{"formula": "B1 MgO", "case": "C-on-O substitution (C_O), +4 charge state, C relaxes to an interstitial-like position next to the vacated site", "xc": "r²SCAN", "distance from C to O (the 3 nearest O among the neighbors of C and of its starting site) [Å]": 1.47, "stretching force constant between C and O (the 3 nearest O among the neighbors of C and of its starting site) [eV/Å²]": 10.4, "distance from C to Mg (the 3 nearest Mg among the neighbors of C and of its starting site) [Å]": 2.14, "stretching force constant between C and Mg (the 3 nearest Mg among the neighbors of C and of its starting site) [eV/Å²]": 7.4, "distance from C to Mg (the 4th nearest Mg among the neighbors of C and of its starting site) [Å]": 2.23, "stretching force constant between C and Mg (the 4th nearest Mg among the neighbors of C and of its starting site) [eV/Å²]": 5.8}
{"formula": "ion-pair production in the gas phase (e + Zn(SiH3)2 → Zn(SiH3)⁺ + SiH3⁻ + e)", "xc": "B2GP-PLYP-D3(BJ)//ωB97X-D3(BJ)", "remark": "not checked against measurements", "thermochemical threshold energy at 0 K [eV]": 8.32}
{"formula": "gaseous Ru(C2H5)(SiH3)2Cp(CO)", "xc": "ωB97X-D3(BJ)", "dipole moment [D]": 4.39}
{"formula": "wurtzite GaN", "sg": "P6_3mc, hexagonal", "case": "Sb-on-Ga substitution (Sb_Ga), direction-averaged, q = +2, n_def = 1e20 cm⁻³, carrier-phonon scattering not included", "xc": "r2SCAN + T-matrix and Boltzmann transport", "remark": "this method missed its lab check on dopants that give free carriers; the defect's scattering is probably a little low", "lattice thermal conductivity at 300 K (free paths limited by boundaries to 20 nm) [W/(m K)]": 17.3, "lattice thermal conductivity at 300 K (free paths limited by boundaries to 100 nm) [W/(m K)]": 41.2, "lattice thermal conductivity at 300 K (free paths limited by boundaries to 1000 nm) [W/(m K)]": 85.3}
{"formula": "the aqueous cleavage of the Si-C bond of Si(OH)3-CH2OH (a cluster model of a low-k film, as made or after a plasma) by F⁻", "case": "3 further explicit waters, etchant at 1 mol/L, associative path", "xc": "PBE0-D3(BJ)/SMD//B3LYP-D4", "remark": "this method missed its lab check", "Gibbs energy of the reactant complex relative to the separated reactants (25 °C) [kJ/mol]": 6.3, "Gibbs energy of the first transition state relative to the separated reactants (Si-F forms, 25 °C) [kJ/mol]": 39.8, "Gibbs energy of the intermediate relative to the separated reactants (adduct, 25 °C) [kJ/mol]": 26.4, "Gibbs energy of the second transition state relative to the separated reactants (Si-C breaks and H transfer, 25 °C) [kJ/mol]": 140.5, "Gibbs energy of the product complex relative to the separated reactants (25 °C) [kJ/mol]": -87.6}
{"formula": "SiC", "sg": "P6_3mc, hexagonal", "case": "4H structure, (10-10) plane under equal biaxial tensile strain, unconstrained out of plane", "xc": "r²SCAN", "remark": "past the first instability in r2SCAN", "lowest phonon frequency (over a small supercell's wavevectors without the translations, negative if imaginary, at 16% biaxial strain) [THz]": 4.99}
{"formula": "gas-phase reaction [SnI2]2 → 2 SnI2", "xc": "a collision-limit estimate on ωB97M(2)//PBE0-D3(BJ)", "remark": "not checked against measurements", "log10 of an upper bound on the high-pressure rate constant in s⁻¹ (200 °C)": 7.1, "log10 of an upper bound on the high-pressure rate constant in s⁻¹ (300 °C)": 9.2, "log10 of an upper bound on the high-pressure rate constant in s⁻¹ (400 °C)": 10.8}
{"formula": "bare W(110) surface", "case": "reaction HfCpCl3 → Hf(C5H5)Cl2* + Cl* (HfCpCl3 = trichloro(cyclopentadienyl)hafnium) at a full inhibitor layer of bis(dimethylamino)dimethylsilane (bound by SiMe2(NMe2)2 → SiC4H12N* + C2H6N*; 1.3 per nm²), simulation cell cross-section 1.48 nm²", "xc": "optB88-vdW//r2SCAN+rVV10", "remark": "not checked against measurements", "transition-state energy (relative to the separated reactants) [eV]": 0.70, "activation barrier (from the adsorbed state) [eV]": 1.37, "reaction energy (from the separated reactants to the adsorbed products) [eV]": 0.52}
{"formula": "Cl substituting for Si at the Σ5 (310)[001] symmetric tilt grain boundary in fluorite CoSi2", "case": "1.12 solute atoms per nm²", "xc": "LAK + Landauer transport", "remark": "the same calculation in r2SCAN missed its lab check on pure metals' clean boundaries; a lower structure may exist; may not be converged", "specific resistance added to the clean boundary's [fΩ m²]": 0.45, "specific resistance [fΩ m²]": 2.93, "mean electron reflection probability [%]": 69.7, "Landauer conductance per area [×10¹⁵ S/m²]": 0.2383}
{"formula": "rutile TiO2 with 2 Al_Ti and 1 V_O per 16-f.u. cell", "case": "lowest-energy configuration found, (101) film strained 50% of the way to the MoO2 lattice, space group P1, ideal rutile axes", "xc": "DFT-LDA", "remark": "the same calculation in PBEsol on the r2SCAN+rVV10 structure missed its lab check; the rutile cell can't hold a distortion that may lower it; for one orientation of the dopants", "optical permittivity along a": 6.01, "optical permittivity along b": 6.16, "optical permittivity along c": 7.61}
{"formula": "gaseous SnMe3(CF3)", "case": "name: trimethyl(trifluoromethyl)tin", "xc": "PBE0-D3(BJ)//ωB97X-D3(BJ)", "remark": "not checked against measurements; the ion is at best metastable", "anion vertical detachment energy [eV]": 1.55}
{"formula": "electron-attachment-induced cleavage of vapor-phase IrI2 into neutral IrI and the atomic iodine anion", "xc": "B2GP-PLYP-D3(BJ)//ωB97X-D3(BJ)", "remark": "not checked against measurements", "thermochemical threshold energy at 0 K [eV]": -0.11}
{"formula": "TiSi", "sg": "Pnma", "case": "free-standing 0.59 nm diameter [100] nanowire, 12 atoms per repeat, as Ti6Si6", "xc": "r²SCAN", "remark": "partly reconstructed from the ideal cut; magnetic here, unlike the bulk, perhaps spuriously", "density of states at the Fermi level (broadened, with the Fermi level inside its gap) [states/(eV atom)]": 0.0022}
{"formula": "gaseous Zr(SiMe3)Cl3⁻", "case": "doublet, anion of: trichloro(trimethylsilyl)zirconium", "xc": "ωB97X-D3(BJ)", "zero-point energy [eV]": 3.102}
{"formula": "P substituting for Sc at the Σ5 (210)[001] symmetric tilt grain boundary in L1_2-Al3Sc", "case": "solute concentration at the boundary of 1 atom/1.12 nm²", "xc": "r²SCAN", "remark": "not checked against measurements; a lower, rearranged form isn't counted", "Rice-Wang change in the work of separation per solute atom (negative if embrittling) (solute at its most stable site on either fracture surface) [eV]": -0.74, "change in the work of separation per area (solute at its most stable site on either fracture surface) [J/m²]": -0.11, "free-surface segregation energy from a substitutional site in bulk Al3Sc (negative if bound) (solute at its most stable site on either fracture surface) [eV]": -2.20}
{"formula": "gas-phase reaction Ca(triaz)2 → Ca(triaz) + triaz", "case": "triaz: 1,3-diisopropyltriazenido", "xc": "a collision-limit estimate on ωB97M-V//PBE0-D3(BJ)", "remark": "not checked against measurements", "log10 of an upper bound on the high-pressure rate constant in s⁻¹ (200 °C)": -27.4, "log10 of an upper bound on the high-pressure rate constant in s⁻¹ (300 °C)": -19.0, "log10 of an upper bound on the high-pressure rate constant in s⁻¹ (400 °C)": -13.1}
{"formula": "V_Ga + H near the interface of an amorphous HfO2 film on amorphous InGa3Zn2O8", "case": "3.0 angstroms inside the InGa3Zn2O8 (amorphous) from interface 1", "xc": "HSE", "remark": "one site in one model; the glass itself may hold the carrier; the passivant doesn't stay bonded at the defect; the defect moves or rebonds away from this site; includes a wider rearrangement of the stack; an unsure charge correction; this method missed its lab check", "transition level above valence band of amorphous InGa3Zn2O8 (+4/+3) [eV]": 0.78}
{"formula": "bare Mo(110)", "case": "Mo(C6H6)2 adsorbed on a full inhibitor layer of bis(dimethylamino)dimethylsilane (bound by SiMe2(NMe2)2 → SiC6H17N2* + ½ H2; 2.0 per nm²), 1.54 nm² cell", "xc": "rev-vdW-DF2//r2SCAN+rVV10", "remark": "not checked against measurements; a structure isn't fully relaxed", "molecular adsorption energy (negative if bound) [eV]": -0.58}
{"formula": "the reaction Rh(C2H4)2(Cp)* + O* → Rh(cyclo[CCHCHCHCH])(C2H4)2* + OH* on Rh(111)", "xc": "rev-vdW-DF2", "C-H distance in the transition state (breaking bond) [Å]": 1.43, "H-O distance in the transition state (forming bond) [Å]": 1.23, "magnitude of the transition state's imaginary frequency (rigid slab) [cm-1]": 1463, "net Bader charge on the adsorbate in the transition state [e]": -0.60, "zero-point correction to the forward barrier [eV]": -0.15}
{"formula": "a Si dangling bond (backed by one Ge, one O and one Si) near the interface of HfO2/SiO2 on Si0.75Ge0.25(001) strained to Si", "case": "0.6 Å into the Si0.75Ge0.25 from interface 1, the upper (001) face of Si0.75Ge0.25 against SiO2, total charge 0, reaction: Si• + NH3 → Si-NH2 + H", "xc": "RPBE", "remark": "one path at one site in one model; the bonds that change differ from those named; the released atom ends up bonded, not free; the products have a lower arrangement; not checked against measurements", "reverse barrier [eV]": 0.11}
{"formula": "AgCd", "sg": "Pm-3m", "xc": "GGA-PBEsol", "remark": "not checked against measurements; the lattice has imaginary phonons at 295 K in one or more functionals", "Fermi surface area summed over both spins [Å⁻²]": 34.3, "mean Fermi velocity [×10⁵ m/s]": 15.5, "density of states at the Fermi level [states/(eV atom)]": 0.252}
{"formula": "elementary step RuO4* → RuO3* + O* on CO-covered Ru(0001) with 7.9 preadsorbed CO per nm²", "case": "cell cross-section 1.02 nm^2", "xc": "optB88-vdW//rev-vdW-DF2", "remark": "the same calculation in rev-vdW-DF2 missed its lab check on clean surfaces' barriers; the top lies below the separated reactants or products", "reverse activation barrier from the separately adsorbed products [eV]": 0.90, "energy of the transition state relative to the gas-phase reactant [eV]": -3.42}
{"formula": "diamond cubic Si", "sg": "Fd-3m", "case": "As on Si's site next to As on Si's site, in its lowest form at each charge", "xc": "HSE", "change in formation energy at a hydrostatic volume change of -1.5% (charge 0) [meV]": 49, "change in formation energy at a hydrostatic volume change of +1.5% (charge 0) [meV]": -52, "change in formation energy at -2% biaxial strain in the (001) plane in the most favourable orientation (charge 0) [meV]": 57, "change in formation energy at +2% biaxial strain in the (001) plane in the most favourable orientation (charge 0) [meV]": -111, "change in formation energy at -1% strain under uniaxial stress along [110] in the most favourable orientation (charge 0) [meV]": -14, "change in formation energy at +1% strain under uniaxial stress along [110] in the most favourable orientation (charge 0) [meV]": -55}
{"formula": "reaction between an adsorbed hydrogen atom and adsorbed Ti(CH3CH(CH2)CH3)F3 yielding surface-bound TiF3 and CH3CH(CH3)CH3 on the aluminum-terminated Al3Ti(110) surface", "xc": "harmonic transition-state theory on RPBE//rev-vdW-DF2", "log10 of the forward rate constant in s⁻¹ (200 °C, per site at unit coverages)": 8.8, "log10 of the forward rate constant in s⁻¹ (300 °C, per site at unit coverages)": 9.6, "log10 of the forward rate constant in s⁻¹ (400 °C, per site at unit coverages)": 10.2, "log10 of the backward rate constant in s⁻¹ (300 °C, per site at unit coverages)": 4.6}
{"formula": "gas-phase reaction SnF4(PMe3) → SnF4 + PMe3", "xc": "CCSD(T)//PBE0-D3(BJ)", "remark": "not checked against measurements", "bond dissociation enthalpy at 298 K [kJ/mol]": 125.2}
{"formula": "sapphire (Al2O3)", "case": "Zn-on-Al substitution (Zn_Al), charge 0, spin 1/2, about C1 symmetry, nucleus: O with 3 Al at 1.83 to 1.94 Å and 1 Zn at 2.12 Å, 2.6 Å from the atom with the most spin", "xc": "r2SCAN on HSE06 geometries", "quadrupole coupling eQVzz/h of ¹⁷O [MHz]": 1.54, "net spin on the atom (in its Voronoi cell) [electrons]": 0.042}
{"formula": "gas-phase proton-transfer reaction MoOF4 + HI → MoOF3I + HF", "xc": "CCSD(T)//ωB97X-D3(BJ)", "remark": "the same calculation in ωB97M-V missed its lab check on transition metals' reaction enthalpies", "reaction enthalpy at 298 K [kJ/mol]": 15.3}
{"formula": "electron-attachment-induced cleavage of vapor-phase SiCl2(NH2)2 into neutral SiCl(NH2)2 and the atomic chlorine anion", "xc": "ωB97M-V//ωB97X-D3(BJ)", "remark": "not checked against measurements", "thermochemical threshold energy at 0 K [eV]": 1.45}
{"formula": "amorphous 3:2:1 indium-gallium-zinc oxide", "case": "Ga atom (bonded to 5 O; to 6 O without the defect; 2.34 Å from the defect) at an O vacancy holding one H (charge -1; as H on metal; the missing O was bonded to 2 In and 2 Ga; nearest metals In at 2.0 Å, In at 2.3 Å, Ga at 2.3 Å, Ga at 2.3 Å and In at 2.9 Å)", "xc": "r²SCAN", "remark": "such values missed their lab check; a learned potential made the glass; it may ionize in a larger cell; metals trap two of the electrons, and in HSE06 such forms are almost never as stable as charge +1", "quadrupole coupling C_Q of ⁷¹Ga [MHz]": -8.6, "field-gradient asymmetry η": 0.65}
{"formula": "reaction CoCl2(C2H4)⁺(g) → CoCl2⁺(g) + C2H4(g)", "xc": "ωB97M-V//ωB97X-D3(BJ)", "remark": "not checked against measurements; a ground state's spin is unsure", "dissociation energy at 0 K [eV]": 1.79}
{"formula": "surface reaction CNH_ads → NH_ads + C_ads at the Si-terminated (110) surface of Mo3Si", "xc": "harmonic transition-state theory on r2SCAN+rVV10//rev-vdW-DF2", "remark": "the same calculation in rev-vdW-DF2 missed its lab check on barriers", "log10 of the forward rate constant in s⁻¹ (200 °C)": -1.2, "log10 of the forward rate constant in s⁻¹ (300 °C)": 0.9, "log10 of the forward rate constant in s⁻¹ (400 °C)": 2.4, "log10 of the backward rate constant in s⁻¹ (300 °C, per site at unit coverages)": 2.6}
{"formula": "OSG (SiCOH) with one methyl group per three Si atoms (modeled as Si30C10O55H30)", "case": "reaction Si-CH3 + HCl → Si-Cl + CH4 of one molecule with one Si-CH3 bond, scission of a representative 1.84 Å bond, with 3 O and 1 C around the attacked silicon and 3 H and 1 Si around the leaving carbon, whose other bonds lie 107°, 113° and 114° from it", "xc": "rev-vdW-DF2 on r2SCAN+rVV10 geometries", "remark": "the same calculation in r2SCAN+rVV10 missed its lab check on reaction energies; the glass is a bond-switching model", "reaction energy (from the free gas and the empty glass, with the by-product removed to the gas, negative if favourable) [eV]": -0.93}